Calculated properties

Compound & Symmetry & Case & Functional & Remark & Result \\
\hline
Ti3CoS6 & R-3 & neutral S vacancy, 30-atom cell, from the pure elements & hybrid DFT (HSE06) & doubtful: it includes the strain energy of another functional's geometry & formation energy E$_f$ 2.84 eV \\
tetragonal TiCo$_2$Ni$_3$Al$_4$ & P4mm, no. 99 & - & PET-OMat-S (machine-learned potential) & - & single-crystal elastic constant C44 106.5 GPa; Poisson's ratio ν$_H$ in the Hill approximation 0.316 \\